DFT results

r2SCAN+rVV10//rev-vdW-DF2 run on CH2CH* dissociation into CH2* and CH* on the Si/Ti-terminated Ti5Si3(0001) surface (remark: not checked against measurements; run without spin, with rev-vdW-DF2's change with spin added; the program warned about an electronic state) finished: surface reaction energy ΔE, each adsorbate in its own cell = -0.51 eV
r2SCAN on r2SCAN+rVV10 geometries run on amorphous In2O3, reaction In-O + H2 → In-H + H-O of one molecule with one In-O bond, at one 2.23 Å bond picked as typical, with the attacked In bonded to 6 O, and the leaving O to 4 In at angles of 101°, 103° and 114° to the bond (remark: barely checked against measurements; a learned potential made the glass; probably about 0.2 eV too low, to judge by coupled cluster on molecules; the search is unsure in glasses with a metal; reducing the cations instead may be far more favourable) finished: saddle-point energy (isolated molecule + pristine glass taken as zero) = 1.88 eV
ωB97X-D3(BJ) run on gas-phase formation of Nb(NH2)2Cl3 and HCl from Nb(NH2)Cl4 and NH3 by protonolysis finished: Nb-N distance (new bond, first product) = 1.96 Å, MBO(Nb–N) for the new bond in the first product = 1.23, charge on Nb in the first product from Hirshfeld population analysis = 0.81 e, newly formed H–Cl bond distance in product 2 = 1.28 Å, Mayer bond order between the newly bonded H and Cl atoms in the second product = 0.99
HSE run on vacant As site close to the coherent, pseudomorphic Al0.25Ga0.75As/GaAs(001) interface, 0.7 Å from interface 1 on the GaAs side, site with 4 Ga neighbors (remark: one site in one model; a metastable level; this method missed its lab check) finished: trap energy ET − EV for the +3/+2 transition, with respect to the GaAs valence band = 0.08 eV, conduction band minimum of GaAs minus the (+3/+2) charge transition level = 1.17 eV, trap energy ET − EV for the +3/+2 transition, with respect to the Al0.25Ga0.75As valence band = 0.22 eV, conduction band minimum of Al0.25Ga0.75As minus the (+3/+2) charge transition level = 1.35 eV, trap energy ET − EV for the +1/0 transition, with respect to the GaAs valence band = 0.75 eV, conduction band minimum of GaAs minus the (+1/0) charge transition level = 0.50 eV
RPBE//r2SCAN+rVV10 run on otherwise clean Si(001)-2×1, with its top layer of Ge, reaction SnH2* → SnH* + H* (decomposition of an adsorbed fragment; the group's H moves to a surface Ge atom that is two bonds from its site) bridging the two atoms of one dimer (Ge and Ge), 2.36 nm² cell (remark: r2SCAN+rVV10 missed its lab check on barriers) finished: Ea = 0.46 eV, energy barrier in the reverse direction = 0.91 eV
optB88-vdW//rev-vdW-DF2 run on dissociation of adsorbed Si2H6 into 2 SiH3* on Si-terminated Mo3Si(110) precovered with 3.7 N(CH3)2 nm⁻², supercell area of 1.35 nm² (remark: not checked against measurements; the layer rearranges into a higher form than its reference, and a lower one may exist; an adsorbate has partly split; an adsorbed state may be short-lived; the search may have missed a lower arrangement of the layer) finished: surface reaction energy ΔE, each adsorbate in its own cell = 0.18 eV
r²SCAN run on interstitial H in amorphous In-W oxide (In:W = 5:1), mean over sites (remark: a learned potential made the glass; not checked against measurements) finished: energy difference at charge -1 (hydroxyl next to two trapped electrons minus hydride) = -0.72 eV
r²SCAN run on extra Ir atom in borosilicate glass with four B to 15 Si, electron chemical potential at midgap (remark: not checked against measurements; the glass is a bond-switching model) finished: energetically favoured charge state = 0.00 e